DFT results

formula, space group, method, formation energy [eV/atom]
YAl2InO6, No. 148, SevenNet-l3i5 (machine-learned potential), -2.63
MgScNi, No. 107, optPBE-vdW, -0.29
RuIr7, No. 225, DFT-HSE06, -0.01
ZnInNO, No. 26, DFT (LDA), -1.01